Calculated properties

aqueous conversion of [Ce(C4H5NO4)(H2O)6]⁺ (tricapped trigonal prismatic, doublet, ligand bound by 1 amine N and 2 carboxyl O) to [Ce(C4H5NO4)(H2O)5]⁺ (dodecahedral, doublet, ligand bound by 1 amine N and 2 carboxyl O), balanced by liquid water; ligand, in any protonation state: L-aspartate by ωB97M-V/SMD//B3LYP-D4 with no outer waters (remark: not checked against measurements) => standard Gibbs free energy change at 25 °C 0.0 kJ mol⁻¹
amorphous Si3N4 functionalized with NH2 (4.3/nm²) and NH (4.3/nm²), etch step (*N)2SiF2 + HCl(g) → (*N)SiClF2 + *NH (HCl breaking the Si-N back bond; once the site has reacted with 1 HF), at the silicon atom that originally has 1.59 and 1.60 Å Si-F bonds and 1.71 and 1.73 Å Si-N bonds, losing the 1.71 Å bond, 1.16 nm² per cell by HSE06-D3(BJ)//r2SCAN+rVV10 (remark: one patch of a glass that a learned potential made; one site of one small amorphous model; the saddle covers only a later part of the step; the saddle may be that of another motion; the surface is metastable, as it has a lower form) => calculated E_g of the thin slab at the TS, surface states included 4.84 eV